Crystal, Space group, System, Functional, Remark, Defect formation energy [eV]
TiNb2MoSi8, C222, "neutral Si vacancy (next to 1 Mo, 3 Nb, 9 Si and 1 Ti), 24-atom cell, from the pure elements", DFT (PBEsol), -, 2.05
trigonal In4Se3S, "P3m1, #156", "neutral In antisite on the S site (InS), 32-atom simulation cell, with respect to the elemental phases", MACE-MPA-0+D3(BJ) (machine-learned potential), -, 2.26
rhombohedral MgSiAs2, "R-3m, #166", "neutral Li in an interstitial position (Li(i)), 52-atom simulation cell, with respect to the elemental phases", vdW-DF-C09, doubtful: it includes the strain energy of another functional's geometry, 0.10
monoclinic Ga7AlAs8, "Pm, #6", "neutral As-site vacancy (VAs) (site 5 of 6), 32-atom simulation cell, with respect to the elemental phases", DFT (PBEsol), -, 3.11
tetragonal GeSiO4, "P-42_1m, #113", "neutral Si antisite on the Ge site (SiGe), 24-atom simulation cell, with respect to the elemental phases", vdW-DF-C09, doubtful: it includes the strain energy of another functional's geometry, -3.46
MoRu2Ir2Al4, P3m1, "neutral Al vacancy (next to 6 Al and 4 Ir), 36-atom cell, from the pure elements", PET-MAD-S 1.6 (machine-learned potential), doubtful: a label or description may not fit the structure that was computed, 2.34
monoclinic InGa2AlO6, "Cm, #8", "neutral O-site vacancy (VO) (next to 1 Al, 2 Ga and 1 In), 30-atom simulation cell, with respect to the elemental phases", MACE-MPA-0 (machine-learned potential), -, 4.15
rhombohedral HfTa3C4, "R-3m, #166", "neutral native C interstitial (C(i)), (111) biaxial strain ε = +3%, 32-atom cell, relative to the pure elements", DFT (PBE), doubtful, 3.78